{"formula": "OH-terminated anatase TiO2(001) (4.7 terminal OH nm⁻²)", "case": "O atom (in HO2; bonded to H and O, and to Ti of the surface; donating an H bond to O) of the adsorbed product of the step OH* + H2O2 → OOH* + H2O, surface concentration Γ = 0.78 nm⁻²", "xc": "r2SCAN ΔSCF on r2SCAN+rVV10 geometries", "remark": "not checked against measurements; the real surface's full reconstruction is left out; the product may have lower forms", "initial-state O 1s core-level shift vs. O bonded to H and O in gas-phase H2O2 [eV]": 1.41}
{"formula": "hydroxylated hexagonal La2O3(0001) (10.0 OH/nm²)", "case": "O atom (bonded to H and C, and to La of the surface; accepting 2 H bonds from O, donating an H bond to O) of intact adsorbed iPrOH, surface concentration Γ = 0.83 nm⁻²", "xc": "r2SCAN ΔSCF on r2SCAN+rVV10 geometries", "remark": "its lab check passed, but had no case like this; one of several forms of this termination; the surface is metastable, as it has a lower form; the substrate's O line converged slowly", "initial-state part of BE(O 1s) − BE(substrate O 1s) [eV]": 2.16}
{"formula": "bare TiN(100) surface", "case": "O atom (in C4H10AlO; bonded to C and Al, and to Ti of the surface) of the adsorbed product of the step AlMe2(OiPr) → AlMe(OiPr)* + Me*, surface concentration Γ = 0.86 nm⁻²", "xc": "r2SCAN ΔSCF on r2SCAN+rVV10 geometries", "remark": "not checked against measurements; the program warned about the relaxation's electronic state; the product may have lower forms", "initial-state part of the O 1s shift (relative to O bonded to C and Al in gaseous AlMe2(OiPr), after adding the adsorbate-free surface's work function) [eV]": 0.44}
{"formula": "hydroxylated m-ZrO2(-111) at a bridging OH coverage of 4.5 nm⁻²", "case": "O atom (bonded to N, and to Zr of the surface) of intact adsorbed N2O, surface concentration Γ = 0.75 nm⁻²", "xc": "r2SCAN ΔSCF on r2SCAN+rVV10 geometries", "remark": "not checked against measurements", "initial-state term of ΔEB(O 1s) relative to O attached to N in N2O gas [eV]": 0.47}
{"formula": "bare monoclinic HfO2(-111)", "case": "O atom (bonded to C, and to Hf of the surface; O-C 1.17 Å, O-surface Hf 2.45 Å; one of 2 alike) of intact adsorbed dicobalt hexacarbonyl tert-butylacetylene, coverage 0.76 per nm²", "xc": "r2SCAN ΔSCF on r2SCAN+rVV10 geometries", "remark": "not checked against measurements; at best metastable, as a reacted form is lower", "initial-state part of the O 1s shift (relative to O bonded to C in gaseous CCTBA) [eV]": 0.15}
{"formula": "bare InP(110) surface", "case": "O atom (bonded to O, and to In of the surface) of intact adsorbed O2, surface concentration Γ = 0.68 nm⁻²", "xc": "r2SCAN ΔSCF on r2SCAN+rVV10 geometries", "remark": "not checked against measurements; a bond of the surface opens", "initial-state component of the O 1s binding energy shift with respect to O coordinated by 2 H atoms in gaseous H2O [eV]": 1.67}
{"formula": "NH2-functionalized α-cristobalite SiO2(101) (4.9 groups/nm²)", "case": "O atom (bonded to N of the surface) of reacted O3 (split into H2NO (with NH2 from the slab, with no bond to the surface) and O2 (on Si)), surface concentration Γ = 0.61 nm⁻²", "xc": "r2SCAN ΔSCF on r2SCAN+rVV10 geometries", "remark": "its lab check passed, but had no case like this; one of several forms of this termination; the surface is metastable, as it has a lower form; other products may be lower", "initial-state part of BE(O 1s) − BE(substrate O 1s) [eV]": 2.27}
{"formula": "a-Al2O3 on a-SiO2", "case": "O atom (bonded to 3 Al at 1.77 to 1.88 Å; 2.3 Å from the defect's centre; 3.7 Å into the amorphous Al2O3 from the interface) at interstitial H (charge -1; 2.2 Å into the amorphous Al2O3 from the interface) in a stack", "xc": "PBEsol ΔSCF on HSE06 geometries", "remark": "atoms' shifts narrowly missed their lab check; one small model of the interface; includes a wider rearrangement of the stack", "ΔEB^initial(O 1s) vs. the same atom without the defect [eV]": 0.35, "final-state (screening) contribution to the O 1s binding energy shift relative to the same atom in the defect-free structure [eV]": 0.10}